formula, space group, system, method, remark, result
orthorhombic Be1 Se3 Te2 Zn4, "Imm2, no. 44", "(100) surface plane, thickness t = 4.0 Å", HSE06, -, theoretical smallest direct gap 2.975 eV
Mg7Au2In, I4/mmm, "neutral In vacancy, 50-atom cell, from the pure elements", PBEsol, -, formation energy 1.51 eV
MgMoN2, P63/mmc, "Sc substituting for Mg, 12.5% Sc", HSE06, "doubtful: a hybrid seldom loses a moment, so this one has probably kept a false state from its start", theoretical widest gap near the Fermi level 0.973 eV; theoretical gap between filled and empty levels 0.000 eV; net spin moment of the cell 0.110 μB; largest spin moment on one atom 0.011 μB
tetragonal Mg1 Rh3 Ti2, "P4/mmm, no. 123", -, r2SCAN+SOC, -, density of states within about 0.4 eV of the Fermi level 0.736 states/eV per atom